Calculated properties

Q: What does HSE06 give for Pb4CdS3Se2 (No. 139) (under uniaxial strain of -1.2% in the [001] direction)?
A: The calculated smallest direct gap is 0.984 eV, the energy relative to the unstrained cell is 1.328 meV/atom and the uniaxial stress, positive in tension is -1.223 GPa.

Experimentally, unstrained CdO (Fm-3m) has a smallest direct gap of 2.3 eV (approximate).
Task: estimate the HSE03 result for CdO (Fm-3m) (+1.5% uniaxial strain along [001]).
Answer: calculated smallest direct gap 1.864 eV